Computed values

formula, symmetry, method, result
BiO3Ra, I4/m, DFT-r2SCAN, net magnetic moment μ 0.00 Bohr magnetons per atom
Ti2TaS5, C2/m, r²SCAN+rVV10, E_f -1.51 eV per atom